Simulation summary

r2SCAN on r2SCAN+rVV10 geometries predicts that a Cl atom (bonded to Cl, and to Ga of the surface) of intact adsorbed Cl2 on clean (10-10)-oriented GaN surface (coverage 1.01 × 10¹⁴ cm⁻²) (remark: at best metastable, as a reacted form is lower) has a net Bader charge of the chlorine atom in the ground state of -0.09 e.

HSE06 hybrid DFT gives C on Si's site next to N on Si's site in diamond cubic Si (Fd-3m) (net spin 1 μB at charge 0 and 0 μB at charge -1) (remark: such barriers missed their lab check, and real ones can be far lower) a classical activation energy for electron capture at charge 0, from the CC diagram of 0.56 eV, a Marcus electron-capture barrier, q = 0 of 0.41 eV and a Marcus-theory energy barrier to hole capture, initial charge -1 of 0.45 eV.

PBEsol ΔSCF on r2SCAN+rVV10 geometries predicts that an O atom (in C6H16O4V; bonded to H and V; accepting 2 H bonds from O, donating an H bond to O; one of 2 alike) of the adsorbed product of the step O-VO(OiPr)2* + H2O → O-V(OH)2(OiPr)2* (earlier: VO(OiPr)3 binds at O-H and loses OiPr as iPrOH) on α-cristobalite SiO2(101) with 4.9 single silanols per nm² (coverage 0.61 per nm²) (remark: not checked against measurements; the product may have lower forms) has a core-level O 1s binding-energy shift (relative to O bonded to V in gaseous VO(OiPr)3) of 0.63 eV.

PBEsol on r2SCAN geometries predicts that a Fe substitutional on C in tantalum monocarbide (Fm-3m) (chemical-potential range limited by precipitation of the pure elements or by vacancies forming spontaneously, without other compounds as competing phases) (remark: not checked against measurements) has a defect formation energy of dissolved Fe, Ta-rich chemical potentials, bulk Fe reference of 3.27 eV and a defect formation energy of dissolved Fe, C-rich chemical potentials, bulk Fe reference of 3.70 eV.

PBEsol ΔSCF on r2SCAN+rVV10 geometries gives an S atom (bonded to 2 C, and to Hf of the surface) of intact adsorbed thiophene on bare m-HfO2(-111) surface (coverage 0.76 × 10¹⁴ cm⁻²) (remark: its lab check passed, but had no case like this) a S 2p3/2 BE (vs. E_vac of the adsorbate-free surface, one-point calibration to experiment) of 169.69 eV.

r2SCAN meta-GGA gives a Br substitutional on Sb in ordered AlSb0.125As0.875 (F-43m) (alloy with ordered site occupancies) a nearest-neighbour Br–Al distance, charge state 0 of 2.62 Å and a displacement of Br from the lattice site in charge state 0 of 0.11 Å.

HSE06 hybrid DFT predicts that a S substitutional on O in corundum (aluminium oxide) (charge +1, spin 1/2, about C2 symmetry, nucleus: O with 4 Al at 1.87 to 2.00 Å, 2.67 Å from the atom with the most spin, mean of 2 alike) (remark: this charge is never the stable one) has a p-projected spin magnetization within the atom's PAW sphere of 0.034 electrons.

HSE06 on r2SCAN geometries gives an H atom (neighbours In at 1.87 Å (which has 5 O), In at 2.01 Å (5 O); nearest O at 2.58 and 2.68 Å) at an O vacancy holding one H (charge -1; as H on metal; the missing O was bonded to 3 In; nearest metals In at 1.9 Å, In at 2.0 Å, In at 2.4 Å, In at 3.0 Å and Ga at 3.5 Å) in amorphous In-Ga-Zn oxide (In:Ga:Zn = 3:2:1) (remark: such values missed their lab check, which had only other elements; a learned potential made the glass; metals trap two of the electrons, and in HSE06 such forms are almost never as stable as charge +1) a quadrupolar coupling C_Q(²H) of 0.037 MHz and an asymmetry parameter of the nuclear quadrupole interaction of 0.79.

harmonic transition-state theory on RPBE//rev-vdW-DF2 gives the reaction Ir(Me-amd)(CO)2* → Ir(CH3NC(CH3)NCH2)(CO)2* + H* on Ir(111) precovered with 23.6 B per nm² (1.61 nm² cell, Me-amd: N,N'-dimethylacetamidinate) (remark: the surface itself rearranges; the layer rearranges into a higher form than its reference, and a lower one may exist; the search may have missed a lower arrangement of the layer; the barrier may be too low, as DFT didn't follow the whole path) a log10 of the forward rate coefficient in s⁻¹ at 200 °C of 0.8, a log10 of the forward rate coefficient in s⁻¹ at 300 °C of 2.7, a log10 of the forward rate coefficient in s⁻¹ at 400 °C of 4.1, a log10 of the site-normalized backward rate constant in s⁻¹ at unit coverages, 300 °C of -12.9 and a log10 of the reactive sticking probability at 300 °C of -8.3.

r2SCAN+rVV10 predicts that the reaction N(g) → N(surface) on clean InP(110) surface after uptake of 4.1 N atoms/nm² (1.47 nm² supercell) (remark: this method missed its lab check on metals; a rebuilt layer, which a real surface needn't reach) has a mean energy change of the reaction on going from zero to this coverage of -4.74 eV.

binary-encounter-Bethe (BEB) theory on G0W0 levels//ωB97X-D3(BJ) gives gaseous MoCp(CO)2(NO) (name: dicarbonyl(cyclopentadienyl)(nitrosyl)molybdenum) (remark: not checked against measurements) a total electron impact ionisation cross-section at 50 eV of 24.8 Å², a total electron impact ionisation cross-section at 70 eV of 26.6 Å², a total electron impact ionisation cross-section at 100 eV of 26.3 Å², a total electron impact ionisation cross-section at 200 eV of 21.4 Å², a total electron impact ionisation cross-section at 500 eV of 12.9 Å² and a total electron impact ionisation cross-section at 1000 eV of 7.89 Å².

r2SCAN+rVV10 on rev-vdW-DF2 geometries predicts that an ordered monolayer of the carboxylic acid C19H38O2 (R-COOH → RCOO* + ½ H2, R = octadecyl) on bare CoSi2(111), ending in a Si-Co-Si trilayer (Γ = 4.1 molecules nm⁻², 2/cell) (remark: not checked against measurements) has a reaction energy per molecule relative to the uncoated surface and gas-phase molecules (negative = favorable) of -2.89 eV and a WF of the uncoated surface of 5.34 eV.

binary-encounter-Bethe (BEB) theory on G0W0 levels//ωB97X-D3(BJ) gives gaseous Zr(OMe)4(NHMe2) (name: (dimethylamine)tetramethoxozirconium) (remark: not checked against measurements) a total electron impact ionisation cross-section at 70 eV of 34.0 Å², a total electron impact ionisation cross-section at 100 eV of 33.6 Å², a total electron impact ionisation cross-section at 200 eV of 27.3 Å², a total electron impact ionisation cross-section at 500 eV of 16.3 Å² and a total electron impact ionisation cross-section at 1000 eV of 9.94 Å².

HSE06 on r2SCAN geometries predicts that a Zn atom (bonded to 5 O; to 4 O without the defect; 2.67 Å from the defect) at interstitial H (charge +1; as a hydroxyl; nearest metals Ga at 2.3 Å, Zn at 2.4 Å, Zn at 2.4 Å, Ga at 2.7 Å and Zn at 2.7 Å) in amorphous 1:3:2 indium-gallium-zinc oxide (remark: such values missed their lab check; a learned potential made the glass) has a ⁶⁷Zn quadrupole coupling constant (C_Q) of 12.5 MHz.

RPBE//rev-vdW-DF2 predicts that Ru(Me-amd)2(CO)2 adsorbed on Ru(10-15) precovered with 5.9 Si per nm² (1.69 nm² cell, Me-amd: N,N'-dimethylacetamidinate) (remark: the same calculation in rev-vdW-DF2 missed its lab check on clean surfaces; an adsorbed state may be short-lived; the clean surface was searched harder than the layer; it binds differently on the clean surface) has an adsorption energy difference from the bare surface (positive if weaker) of 2.17 eV.

B3LYP-D4/C-PCM predicts that the fourth transition state in the aqueous cleavage of the Si-N bond of SiF3-N(SiH3)2 (a cluster model of silicon nitride) by water (4 further explicit waters, in pure water, associative path; at this point: Si-N breaks) has a Si–N distance to the leaving group of 2.591 Å and an imaginary frequency (absolute value) of 102 cm^-1.